{"compound": "ordered Hf0.5Zr0.5Si(010) surface", "space_group": "Pmc21, orthorhombic", "system": "5.3 Å thin film", "method": "PW91", "remark": "doubtful: it includes the strain energy of another functional's geometry", "γ_surf [J m-2]": 2.23}
{"compound": "LiCd(001) surface", "space_group": "Fd-3m, cubic", "system": "11.3 Å thin film", "method": "PET-OMAD-S (machine-learned potential)", "γ_surf [J m-2]": 0.80}
{"compound": "ordered NiGe0.5Si0.5(010) surface", "space_group": "Pmn21, orthorhombic", "system": "15.7 Å thin film", "method": "PET-OMat-S (machine-learned potential)", "γ_surf [J m-2]": 1.53}
{"compound": "Cu(111) surface", "space_group": "Fm-3m, cubic", "system": "8.2 Å thin film", "method": "DFT-PBEsol", "γ_surf [J m-2]": 1.62, "measured": "Cu (Fm-3m): mean surface energy 1.725 J/m² (crystal-vapor)"}
{"compound": "InGaAlP3(010) surface", "space_group": "Cm, monoclinic", "system": "5.9 Å thin film", "method": "PET-OMat-S (machine-learned potential)", "γ_surf [J m-2]": 0.76}
{"compound": "alpha-quartz GeO2(0001) surface", "system": "5.7 Å thin film", "method": "DFT (LDA)", "remark": "doubtful: it includes the strain energy of another functional's geometry", "γ_surf [J m-2]": 1.91}
{"compound": "AlPO4(001) surface", "space_group": "P21, monoclinic", "system": "13.4 Å thin film", "method": "DFT-PBEsol", "γ_surf [J m-2]": 0.86}
{"compound": "PtCu5", "space_group": "C2/m", "system": "(010) surface, 11.8 Å film", "method": "DFT-r2SCAN", "γ_surf [J m-2]": 1.69}
{"compound": "awaruite (Ni3Fe)", "system": "(111) surface, 4.1 Å thin film", "method": "EAM (force field)", "γ_surf [J m-2]": 1.74}
{"compound": "PdCu3As2(001) surface", "space_group": "P-4m2, tetragonal", "system": "5.9 Å thin film", "method": "PW91", "remark": "doubtful: it includes the strain energy of another functional's geometry", "γ_surf [J m-2]": 0.67}
{"compound": "NaZnSb(100) surface", "space_group": "P4/nmm, tetragonal", "system": "11.0 Å thin film", "method": "LDA (VWN)", "remark": "doubtful: it includes the strain energy of another functional's geometry", "γ_surf [J m-2]": 0.48}
{"compound": "beta-Sn(100) surface", "system": "8.9 Å thin film", "method": "DFT-PBE", "γ_surf [J m-2]": 0.38, "measured": "Sn (I41/amd): mean surface energy 0.685 J/m² (at the melting point)"}
{"compound": "ordered Ba0.75Sr0.25(110) surface", "space_group": "Fm-3m, cubic", "system": "10.3 Å thin film", "method": "DFT-PBEsol", "γ_surf [J m-2]": 0.37}
{"compound": "wurtzite CdTe(11-20) surface", "system": "11.7 Å thin film", "method": "PBE+D3(BJ)", "remark": "doubtful: it includes the strain energy of another functional's geometry", "γ_surf [J m-2]": 0.40}
{"compound": "BaCd2Sb2(10-11) surface", "space_group": "P-3m1, trigonal", "system": "11.0 Å thin film", "method": "PET-OMAD-S (machine-learned potential)", "γ_surf [J m-2]": 0.30}
{"compound": "B2NP(11-20) surface", "space_group": "R3m, rhombohedral", "system": "8.7 Å thin film", "method": "vdW-DF", "remark": "doubtful: it includes the strain energy of another functional's geometry", "γ_surf [J m-2]": 0.38}